DFT results

Q: What does RPBE//rev-vdW-DF2 give for the elementary step *SiH3OC(CH3)(CHC(CH3)(O)) → *acac + *SiH3 over Si-terminated RhSi(011) (MnP-type cell with b < a < c) (acac: acetylacetonate) (remark: DFT didn't follow the whole path)?
A: The transition-state energy referenced to the vapour-phase reactant is 0.58 eV.

Q: What does RPBE//rev-vdW-DF2 give for SiHCl3* → SiHCl2* + Cl* on Rh(211) (remark: it probably has a faster way to split; the saddle is mainly another motion than the bond's breaking; further bonds break past the saddle)?
A: The transition-state energy referenced to the vapour-phase reactant is 0.40 eV.

Task: estimate the RPBE//rev-vdW-DF2 result for the reaction Si3H8* → SiH3SiH2SiH2* + H* on Ru/Si-terminated CsCl-type RuSi(110) (remark: the surface itself rearranges; it probably has a faster way to split).
Answer: transition-state energy referenced to the vapour-phase reactant -1.58 eV

Q: What does optB88-vdW//rev-vdW-DF2 give for the reaction CH3CH(CH3)OH* → CH3CH(CH2)OH* + H* on Ir(111) precovered with 11.6 F per nm² (1.03 nm² cell) (remark: the same calculation in rev-vdW-DF2 missed its lab check on clean surfaces' barriers; any barrier to entering the layer is left out)?
A: The transition-state energy referenced to the vapour-phase reactant is -1.82 eV.